Computed values

## reaction Ir(EtCp)(chd)* + O* → Ir(chd)* + cyclo[C(CH2CH3)(O)CHCHCHCH]* on Ir(111) precovered with 5.0 O per nm², 1.61 nm² cell, chd: 1,3-cyclohexadiene
harmonic transition-state theory on rev-vdW-DF2 results
remark: this method missed its lab check on clean surfaces' barriers; an adsorbed state may be short-lived; the path may rise further; only an estimate, as no saddle converged; may be too fast, as any rise to the separated fragments isn't counted
log10 k_fwd (s⁻¹ per site, unit coverages) at 200 °C: 0.6
log10 k_fwd (s⁻¹ per site, unit coverages) at 300 °C: 2.5
log10 k_fwd (s⁻¹ per site, unit coverages) at 400 °C: 3.9

## NbSi2 in P6222, Pd on Nb's site, rich limits set by the pure elements or spontaneous vacancies, ignoring other compounds
PBEsol on r2SCAN geometries results
remark: not checked against measurements
solution energy of Pd under Nb-rich conditions, relative to bulk Pd: 1.79 eV
solution energy of Pd under Si-rich conditions, relative to bulk Pd: -0.19 eV

## B-Ta₂O₅, palladium-on-tantalum substitution (Pd_Ta)
r2SCAN with HSE06 band edges results
remark: such peaks were too low in GaN
luminescence band maximum for radiative capture of a hole by the defect with charge -2: 1.77 eV

## additional zinc atom in the amorphous Ru₄₆W₂₈N₂₆ matrix, relaxed from the largest voids, site-averaged
RPBE on r2SCAN geometries results
remark: not checked against measurements; a learned potential made the glass; the glass settled further at some sites; an estimate, as the glass settled further at some sites
solution energy relative to bulk Zn: 0.34 eV

## reaction Ni(tmeda)Cl2(g) + H2O2(g) → Ni(s) + tmeda(g) + O2(g) + 2 HCl(g), tmeda: tetramethylethylenediamine
ωB97M(2) with measured sublimation enthalpies results
remark: the same calculation in ωB97M-V missed its lab check
ΔH_298K for the reaction: 2.77 eV

## aqueous-phase intermediate of Si-N bond breaking in cluster SiF₃-N(SiH₃)₂ (Si3N4 model) by OH⁻, no further explicit waters, etchant at 1 mol/L, associative path; at this point: adduct
ωB97M-V/SMD//B3LYP-D4 results
Wiberg bond index (WBI) for the Si-N bond to the departing group: 0.70
partial charge on the central Si from IAO population analysis: 1.95 e
leaving N atom charge (IAO): -1.34 e
Wiberg bond index (WBI) for the new Si-O bond: 0.71

## GaAlSb₂ in P-4m2, #115, silver-on-gallium substitution (Ag_Ga), ordered phase of the alloy, optimal growth conditions for incorporation, chemical potentials of 0 eV (Ag) and -0.41 eV (Ga) relative to their elemental references
r2SCAN+rVV10 with HSE06 band edges results
remark: not checked against measurements
formation energy E_f of the defect with charge 0 for a Fermi level at the top of the valence band: 1.88 eV
formation energy E_f of the defect with charge -1 for a Fermi level at the top of the valence band: 2.01 eV
formation energy E_f of the defect with charge -2 for a Fermi level at the top of the valence band: 2.45 eV
defect formation enthalpy with the Fermi energy at midgap: 1.36 eV

## amorphous In-Ga mixed oxide with a molar In-to-Ga ratio of 1:1, O atom (bonded to 3 In and 1 Ga; 2.46 Å from the defect) at an O vacancy (charge 0; the missing O was bonded to 3 In and 1 Ga; nearest metals Ga at 1.6 Å, In at 2.1 Å, In at 2.3 Å, In at 2.6 Å and In at 3.2 Å)
HSE06 on r2SCAN geometries results
remark: such values missed their lab check; a learned potential made the glass
NQCC C_Q for ¹⁷O: 4.03 MHz

## GaP(001) in its 2×4 mixed-dimer structure, otherwise bare, reaction C2H5* + H* → C2H6(g) (recombinative desorption) at the two atoms of one dimer (Ga-C2H5 and P-H), simulation box cross-sectional area: 2.36 nm2
r2SCAN+rVV10 results
remark: not checked against measurements; the surface rearranged as it relaxed
reaction energy ΔE with the products at infinite separation: 0.20 eV
reaction energy to the bound products, pre-desorption: -0.01 eV
ΔE_des (gaseous product): 0.21 eV

## amorphous Ga-Zn mixed oxide with a molar Ga-to-Zn ratio of 1:1, Zn atom (bonded to 4 O; 3.53 Å from the defect) at an O vacancy (charge 0; the missing O was bonded to 1 Ga and 2 Zn; nearest metals Ga at 1.5 Å, Zn at 1.6 Å, Zn at 1.7 Å, Zn at 3.5 Å and Zn at 3.6 Å)
DFT-r2SCAN results
remark: not checked against measurements; a learned potential made the glass; with the core hole its sign may differ
initial-state Zn 1s core-level binding energy shift relative to the Zn average in the defect-free film: -0.02 eV
initial-state ΔBE(Zn 1s) vs. the same atom without the defect: 0.07 eV

## one Ne atom on free-standing pristine monolayer InSe
HSE06-D3(BJ) on r2SCAN+rVV10 geometries results
remark: r2SCAN+rVV10 missed its lab check on the few such cases measured
physical adsorption energy (negative = energetically favorable): -0.048 eV
energy of the local minimum inside the opening referenced to the gas-phase species: 0.98 eV

## gaseous SiH2(OSiMe3), name: dihydrido(trimethylsiloxo)silicon
G0W0@ωB97X-D3(BJ)//ωB97X-D3(BJ) results
remark: not checked against measurements
binding energy of occupied level 1, counted from the highest, with levels of like energy grouped: 8.2 eV
binding energy of occupied level 2, counted from the highest, with levels of like energy grouped: 10.8 eV
binding energy of occupied level 3, counted from the highest, with levels of like energy grouped: 11.0 eV
binding energy of occupied level 4, counted from the highest, with levels of like energy grouped: 11.9 eV
binding energy of occupied level 5, counted from the highest, with levels of like energy grouped: 12.8 eV
binding energy of occupied level 6, counted from the highest, with levels of like energy grouped: 13.2 eV

## clean Si(001)-(2×1) with a top layer of Ge, neutral N atom on Si's site, slab model with a 2.36 nm² lateral cell
RPBE//r2SCAN+rVV10 results
remark: r2SCAN+rVV10 missed its lab check; includes a rearrangement of the surface
layer-9-to-layer-2 segregation energy, negative values favour segregation: -1.06 eV
segregation energy from layer 9 to layer 3 (between dimer rows), negative if favorable: -0.15 eV
third-layer segregation energy under a dimer row, referenced to the ninth layer, negative if favourable: -1.10 eV
E(layer 4, between dimer rows) − E(layer 9): -0.16 eV
E(layer 4, under a dimer row) − E(layer 9): -1.11 eV
E_seg(9→6), negative = favourable: -0.05 eV

## B1 MgO, aluminum-on-magnesium substitution paired with an interstitial hydrogen atom (Al_Mg–Hᵢ), charge 0, Cs symmetry, local vibrational mode: the highest of 4
DFT-r2SCAN results
proportion of the vibrational mode's kinetic energy localised on the hydrogen of the defect: 0.97
angle between ⟨100⟩ and the displacement of the defect H atom: 24 °

## interstitial C close to the interfaces between SiO₂ and both polar basal faces of 4H-SiC (model 3), C-face (000-1) 4H-SiC/a-SiO₂, 0.6 Å into the SiO₂ from interface 2, nearest neighbours 1 C + 1 O at charge +2, 1 C + 1 H + 1 O + 1 Si at charge -2
DFT-HSE06 results
remark: one site in one model; one charge is only metastable; includes a wider rearrangement of the stack; a charge may be bound only by the small cell; this method missed its lab check
vertical charge transition level (charge -1 to 0) above the valence-band maximum of 4H-SiC: 3.11 eV
relaxation energy after the vertical transition from charge -1 to 0: 0.61 eV
ΔQ between the relaxed geometries of charge states 0 and -1: 1.6 amu^½ Å

## Ag_W substitutional defect in amorphous Ni₅₅W₄₅, site-averaged
DFT-r2SCAN results
remark: not checked against measurements; a learned potential made the glass; only 1 site gave a value; sites were chosen for an easy hop of the host's atom
impurity–vacancy binding energy with a neighboring V_W (positive values mean attraction): 0.36 eV
activation barrier for a jump into an adjacent vacant W site: 0.30 eV

## rutile TiO2 with 2 In for Ti and 1 W for Ti in 16 formula units, lowest arrangement found, stress-free, space group P1, the ideal rutile cell's axes a ≤ b, single domain at 0 K and fixed strain
DFT-PBEsol results
remark: the same calculation in r2SCAN+rVV10 missed its lab check; the rutile cell can't hold a distortion that may lower it; the cell is polar, so this may be a frozen ferroelectric's response; undoped rutile TiO2 comes out much too soft
average static dielectric constant: 152
static k-value in the a direction: 99.7
zero-frequency dielectric constant for E ∥ b: 102
total (ionic + electronic) dielectric constant in the c direction: 254

## bixbyite Y₂O₃, calcium-on-yttrium substitution paired with a hafnium-on-yttrium substitution (Ca_Y–Hf_Y), charge -1, spin 1/2, on the Y site with 6 O at a mean 2.28 Å and the Y site with 6 O at a mean 2.28 Å, about C1 symmetry, nucleus: Y with 6 O at 2.24 to 2.38 Å, 3.79 Å from the atom with the most spin
DD-PBE0 on HSE06 geometries results
remark: hardly checked against measurements for such a metal; the orbital term is left out, and may be large; the isotropic part lacks core polarization
A_iso(⁸⁹Y): -21.2 MHz
anisotropic ⁸⁹Y hyperfine parameter b (A∥ = a + 2b): -2.69 MHz

## bare TiN(100), C atom (bonded to 3 H and N) of intact adsorbed MeNH2, coverage 0.86 per nm²
RPBE ΔSCF on r2SCAN+rVV10 geometries results
remark: not checked against measurements
core-level C 1s binding-energy shift (relative to C bonded to 3 H and N in gaseous MeNH2, after adding the adsorbate-free surface's work function): -1.82 eV

## monoclinic HfO₂ in P2₁/c, #14, zirconium-on-hafnium substitution paired with an interstitial copper atom (Zr_Hf–Cuᵢ), charge +3, atom: O with 1 Cu at 1.83 Å, 2 Hf at 2.18 to 2.20 Å and 1 Zr at 2.32 Å, 1.8 Å from the defect
PBEsol ΔSCF on r2SCAN geometries results
remark: such values missed their lab check; less sure, as charge may have moved towards the hole
oxygen 1s core-electron binding energy minus its value at the same site in the defect-free lattice: 1.33 eV
O 1s core-level binding energy shift relative to the average over O sites in the perfect crystal: 1.09 eV

## 2H-WSe₂ (space group P63/mmc) with Re replacing 2% of the W atoms (3.2×10²⁰ cm⁻³), layered bulk, q = 0 dopants in a periodic supercell, cell fixed at the host r2SCAN+rVV10 lattice, dopant site mm2, spin-orbit coupling not included
TASK on r2SCAN+rVV10 geometries results
remark: not checked against measurements
calculated Eg (undoped host): 1.395 eV

## diffusion of subsurface O toward the Si-terminated PtSi(011) surface, axes b < a < c, 1.3 O atoms/nm², from its most stable site 2.37 to 4.73 Å deep to that up to 2.37 Å deep
BEEF-vdW + harmonic transition-state theory on rescaled rev-vdW-DF2 geometries and vibrations results
remark: not checked against measurements
log₁₀ rate constant (s⁻¹) at 200 °C: 4.8
log₁₀ rate constant (s⁻¹) at 300 °C: 6.2
log₁₀ rate constant (s⁻¹) at 400 °C: 7.2

## reaction Ru(CH3)Cp(CO)2* → RuCp(CO)2* + CH3* on Ru(0001) precovered with 7.5 NH per nm², slab area 1.59 × 10⁻¹⁴ cm² per cell
RPBE//rev-vdW-DF2 results
remark: the layer has a lower arrangement that the search missed
transition-state energy referenced to the vapor-phase reactant: 1.70 eV
change in transition-state energy from the clean surface, with both energies relative to the gas: 1.68 eV

## beta-Ga2O3 in C2/m, F on O's site next to Fe on Ga's site, charge +1, spin 5/2, on the O site with 3 Ga at a mean 1.91 Å and the Ga site with 6 O at a mean 2.00 Å, about C1 symmetry, nucleus: Fe with 5 O at 1.93 to 2.10 Å and 1 F at 2.19 Å, part of the defect and with the most spin
DFT-HSE06 results
atomic spin population (Voronoi partitioning): 4.308 electrons
s-projected spin magnetization within the atom's PAW sphere: 0.014 electrons
Np↑ − Np↓ in the atom's PAW sphere: 0.024 electrons
d-orbital spin population in the atom's PAW sphere: 4.230 electrons

## bare Si(100), with buckled dimers (p(2×2)), Cl atom (in Cl3Si; bonded to Si; one of 3 alike) of the adsorbed product of the step SiCl3* → SiCl2* + Cl* (earlier: Si2Cl6 dissociates at its bond to SiCl3; SiCl3 = trichlorosilyl), coverage 0.85 per nm²
PBEsol ΔSCF on r2SCAN+rVV10 geometries results
remark: not checked against measurements; the product may have lower forms
Cl 2p3/2 binding energy minus that of Cl bonded to Si in gaseous Si₂Cl₆: -1.84 eV

## amorphous In-Zn mixed oxide with a molar In-to-Zn ratio of 1:3, O atom (bonded to 1 In and 3 Zn; 2.96 Å from the defect) at interstitial H (charge -1; as H on metal; nearest metals Zn at 1.6 Å, Zn at 1.9 Å, In at 2.2 Å, Zn at 3.0 Å and Zn at 3.1 Å)
DFT-r2SCAN results
remark: not checked against measurements; a learned potential made the glass; usually not the lowest form at this charge; without the cell's charged background, about 0.2 eV higher per unit of positive charge; with the core hole its sign may differ
initial-state O 1s core-level binding energy shift relative to the O average in the defect-free film: -0.60 eV
initial-state ΔBE(O 1s) vs. the same atom without the defect: -0.01 eV

## amorphous In-Ga-Zn oxide (In:Ga:Zn = 5:1:3), O atom (bonded to 4 In; 3.17 Å from the defect) at interstitial H (charge -1; as a hydroxyl; nearest metals In at 2.5 Å, In at 2.6 Å, In at 2.6 Å, Ga at 2.7 Å and Zn at 3.0 Å)
HSE06 on r2SCAN geometries results
remark: such values missed their lab check; a learned potential made the glass; it may ionize in a larger cell; metals trap two of the electrons, and in HSE06 such forms are almost never as stable as charge +1
NQCC C_Q for ¹⁷O: -3.06 MHz

## wurtzite GaN, interstitial ruthenium atom (Ruᵢ), charge +1, spin 1/2, about Cs symmetry, nucleus: Ga with 4 N at 1.94 to 1.95 Å, 4.12 Å from the atom with the most spin, mean of 2 alike
DD-PBE0 on HSE06 geometries results
remark: this charge is never the stable one
CQ(⁶⁹Ga): 10.0 MHz
atomic spin population (Voronoi partitioning): 0.002 electrons

## gaseous V(SH)4, name: tetrakis(sulfanyl)vanadium
binary-encounter-Bethe (BEB) theory on G0W0 levels//ωB97X-D3(BJ) results
remark: not checked against measurements
kiz (Maxwellian, Te = 2 eV): 7.8e-16 m³/s
kiz (Maxwellian, Te = 3 eV): 6e-15 m³/s
kiz (Maxwellian, Te = 5 eV): 3.6e-14 m³/s
kiz (Maxwellian, Te = 10 eV): 1.7e-13 m³/s

## clean (11-20) surface of the 4H polytype of SiC, surface C atom (bonded to 3 Si, and to B of the adsorbate; 0.1 Å above the adsorbate-free surface's top heavy atom) beside reacted BCl3 (split into BCl2 (on C and Si) and Cl (on Si)), adsorbed at an areal density of 0.93/nm²
PBEsol ΔSCF on r2SCAN+rVV10 geometries results
remark: its lab check passed, but had no case like this; other products may be lower
C 1s binding energy (referenced to the vacuum level of the adsorbate-free surface, calibrated to one measured line): 289.05 eV
C 1s chemical shift referenced to the substrate's own C 1s line: 0.95 eV

## NiSi in Pnma, #62, interstitial phosphorus atom (Pᵢ), metastable kick-out configuration, P on an Ni site with the Ni atom pushed out, 3 Ni and 4 Si neighbours, Ni relaxed off-lattice, 0.54 Å from nearest ideal Ni site
RPBE on rescaled r2SCAN geometries results
remark: not checked against measurements; the lowest interstitial has a host atom off its site, which may take a high barrier to reach
E − E_min, E_min being r2SCAN's most stable P site (5 Ni and 2 Si neighbours, one Si on an Ni site, host Ni off its ideal sites), without zero-point correction: -0.02 eV

## wurtzite AlN, magnesium-on-aluminum substitution paired with an aluminum vacancy defect (Mg_Al–Vac_Al), charge -1, spin 3/2, about Cs symmetry, nucleus: Al with 4 N at 1.87 to 1.89 Å, 3.74 Å from the atom with the most spin, mean of 2 alike
r2SCAN on HSE06 geometries results
²⁷Al quadrupolar coupling constant: -3.28 MHz
atomic spin population (Voronoi partitioning): -0.002 electrons